DFT results

Task: estimate the DFT-r2SCAN result for Fe₂CrVO₆ in R3̄, No. 148.
Answer: formation energy -2.12 eV/atom

Q: What does DFT-PBE give for BaMgP₂S₆ in P2₁, No. 4?
A: The theoretical VBM–CBM gap is 2.62 eV.

Task: estimate the DFT-HSE06 result for LaCoH₆ in R3̄m, No. 166.
Answer: theoretical direct gap Eg^dir 3.47 eV

Q: What does DFT-HSE06 give for YAg₂BiSe₄ in Imma, No. 74?
A: The theoretical VBM–CBM gap is 0.98 eV.